Calculated properties

Fe0.25Mn0.75SiO3 (P2_1/c, no. 14), substitutionally disordered alloy | r2SCAN+U | mean nearest neighbour distances (Mn–O) 2.16 Å | mean nearest neighbour distances (Fe–O) 2.12 Å